DFT results

With vdW-DF, we obtain for the (100) facet of MoIr4Cu3Al4 (C2) (12.2 Å film) (remark: doubtful: it includes the strain energy of another functional's geometry) a surface energy of 1.95 J m⁻².